Calculated properties

| Crystal | Space group | System | Method | Result | expt. |
|---|---|---|---|---|---|
| MnCrO4 | I-4, tetragonal | - | r2SCAN+U | magnetic moment per atom 0.00 μ_B/atom | Mn0.5Cr0.5O2 (alloy, orthorhombically distorted rutile, CaCl2 type, Pnnm): saturation moment per atom = 0.107 μB |
| La8LuIr | Cmcm, orthorhombic | - | r²SCAN | volume per atom 34.9 Å3/atom | - |
| Cs2NaLaAs2 | Ibam, orthorhombic | - | r²SCAN | density 4.14 g/cc; crystal binding energy relative to isolated atoms 2.94 eV per atom | - |
| In2Te3 | Cc, monoclinic | - | HSE06 | magnetic moment per atom 0.00 μ_B/atom | - |
| Ca3Si2B14 | I4/mmm, tetragonal | no spin | r²SCAN | E_form -0.34 eV per atom | - |
| Ir2MnAl | P4/mmm, tetragonal | - | r2SCAN with spin-orbit coupling in second variation | r2SCAN m_orb at the site with the largest local moment 0.050 μ_B | - |
| Rh3Zn5 | Im-3m, cubic | - | r2SCAN+rVV10 | density 10.01 g/cc; E_hull (compound itself excluded from the hull) 8 meV per atom; crystal binding energy relative to isolated atoms 3.66 eV per atom; N(E_F) 0.31 per eV per atom | - |
| Rb2ZrF6 | P-3m1, trigonal | - | r²SCAN | density 4.03 g/cc; E_hull (compound itself excluded from the hull) -12 meV per atom; crystal binding energy relative to isolated atoms 5.04 eV per atom | - |
| Ba4HgCdP4 | Cm, monoclinic | - | r2SCAN+rVV10 | magnetic moment per atom 0.00 μ_B/atom | - |
| TlMnCl3 | Pnma, orthorhombic | - | r2SCAN+U+rVV10 | theoretical energy gap 3.18 eV | - |
| CoSbO4 | I41md, tetragonal | - | HSE06 | volume per atom 10.1 Å3/atom | - |
| CeIr2B2 | Fddd | - | GGA-PBE | density 12.03 g/cc; E_hull (compound itself excluded from the hull) -21 meV per atom; crystal binding energy relative to isolated atoms 7.02 eV per atom; N(E_F) 1.14 per eV per atom | - |